Computed values

At the r²SCAN+U level, La3NiAl2O9 (P321) shows an Al–O nearest-neighbor distance of 1.90 Å, a Ni–O nearest-neighbor distance of 1.94 Å and a La–O nearest-neighbor distance of 2.47 Å. At the r2SCAN level, BaAgZn₃ (Fmm2) shows an ε2^inter(0.5 eV) of 88, an ε2^inter(0.75 eV) of 63, an ε2^inter(1 eV) of 44, an ε2^inter(1.25 eV) of 33, an ε2^inter(1.5 eV) of 28 and an ε2^inter(2 eV) of 17. According to r²SCAN+rVV10, CmH₂At (R3̄m) has a hole eff. mass (ab plane) of 0.62 m_0 and a hole effective mass along c of 15 m_0. According to r²SCAN+rVV10, C₈H₁₄N₂O₂ (P1̄) has a C–H nearest-neighbor distance of 1.08 Å, a C–O nearest-neighbor distance of 1.23 Å, an O–N nearest-neighbor distance of 1.26 Å and a C–N nearest-neighbor distance of 1.31 Å. At the r²SCAN+rVV10 level, C₂₀H₂₈AuS₆ (P1̄) shows a T_vis of a 10 nm film of 95 %, a spectral width of the hyperbolic regime of 0.21 eV and a mean ε2 over 800–2500 nm (interband only, no Drude term) of 1.6. According to r2SCAN, La₄Ir₂Pt (I4̄2d) has a DOS at the Fermi level of 0.17 per eV per atom. According to r2SCAN, PbPdTeO6 (P-31c) has a 5s orbital population per Te atom (occupied states) of 0.8, a centre of gravity of the occupied Te 5s states with respect to the top of the valence band of -9.86 eV, a 5p orbital population per Te atom (occupied states) of 1.3, a centre of gravity of the occupied Te 5p states with respect to the top of the valence band of -5.74 eV, a 2p orbital population per O atom (occupied states) of 4.9 and a centre of gravity of the occupied O 2p states with respect to the top of the valence band of -3.16 eV. At the r2SCAN level, Sr2SmCu2NbO8 (I4/mcm) shows a total magnetization excluding 4f moments of 0.00 μB per formula unit. According to r2SCAN, La₂Pt₄AuSn₃ (P4̄m2) has a formation energy of -0.9 eV atom⁻¹. At the r²SCAN+rVV10 level, Ba₄Si₂Te₅Se₃ (P1) shows a bulk/shear modulus ratio of 2.01, a longitudinal elastic wave velocity (vl) of 3.08 km s⁻¹, a vt of 1.68 km s⁻¹, a Debye sound velocity vD of 1.88 km s⁻¹, a Debye characteristic temperature of 172 K and a lower limit of lattice thermal conductivity of 0.34 W/m·K. At the r2SCAN level, Sr2C3 (Fdd2) shows a Vzz at the Sr nucleus of -6.25 ×10²¹ V/m², an electric field gradient asymmetry η at the strontium nucleus of 0.71, a magnitude of e²qQ/h at the Sr site of 46.1 MHz and a position of the highest-frequency peak in the strontium NQR spectrum of 7.36 MHz. According to r2SCAN, TlPrMo₂O₈ (Pbcn) has a Mo–O nearest-neighbor distance of 1.73 Å, a Pr–O nearest-neighbor distance of 2.40 Å and a Tl–O nearest-neighbor distance of 2.81 Å. According to r2SCAN, VIrGa (Cmcm) has a Bader volume averaged over V sites of 10.1 Å³, a Bader volume averaged over Ir sites of 19.6 Å³ and a Bader volume averaged over Ga sites of 11.8 Å³. At the r2SCAN level, BaSrZn (I4mm) shows an ε2^inter(3 eV) of 4.3 and an ε2^inter(5 eV) of 3.3. At the r²SCAN + spin-orbit coupling level, MnAl₁₀ (Fd3̄m) shows a spin magnetization of 0.12 T. At the r²SCAN+rVV10 level, AlSeBr₇ (Pc) shows a C44 of 7.1 GPa, a C55 of 3.7 GPa, a C66 of 4.0 GPa, a C15 of -0.4 GPa, a C25 of 0.9 GPa and a C35 of -0.5 GPa. According to r²SCAN+U, CuCoAlO₄ (P4₁22) has a cell volume per atom of 9 Å³ per atom. According to r²SCAN+rVV10 shifted to the HSE06 gap, Ba₂PtUS₆ (I4/m) has a refractive index at 589 nm (E ⊥ c) of 3.85 and an index of refraction along c at a wavelength of 589 nm of 3.31. According to r2SCAN, YNi5Sn2 (Immm) has a σ_abs/V for a small spherical nanoparticle in water at λ = 400–700 nm of 21 μm²/μm³ and a σ_abs/V for a small spherical nanoparticle in water at λ = 700–1350 nm of 5.0 μm²/μm³. According to r2SCAN, Zr5TaGe4 (P4/m) has a calculated E_gap with SO coupling of 0.00 eV. At the r2SCAN level, Zr₃Zn₄In₂ (C2/m) shows a mean ε2 over 800–2500 nm (interband only, no Drude term) of 23. According to r2SCAN, Y₂Cu₂Sn (Cmmm) has a σ_abs/V for a small spherical nanoparticle in water at λ = 400–700 nm of 20 μm²/μm³ and a σ_abs/V for a small spherical nanoparticle in water at λ = 700–1350 nm of 6.4 μm²/μm³. At the r2SCAN level, the 119Sn nuclear gamma resonance (NGR) spectrum of Pd₆Pt₅Sn (Cmmm) shows a chemical isomer shift of tin relative to SnO₂ or CaSnO₃ of 1.27 mm/s and a nuclear quadrupole splitting of Sn of -0.03 mm/s. At the r2SCAN level, Ni₂Rh₄Sn₂B (I4/mmm) shows an ε2^inter(0.5 eV) of 31, an ε2^inter(0.75 eV) of 65, an ε2^inter(1 eV) of 69, an ε2^inter(1.25 eV) of 57, an ε2^inter(1.5 eV) of 38 and an ε2^inter(2 eV) of 24.